r²SCAN+rVV10 predicts that Co 3-mer on clean Ge(100) reconstructed p(2×2) with buckled dimers (lowest form found, including any reaction with the surface) (remark: this method missed its lab check; may include a change of the surface itself; an atom lies within the surface; it reacts with the surface, and a lower structure may well be missing) has an Eb = (E_slab + n E_atom − E_cluster/slab)/n of 3.96 eV.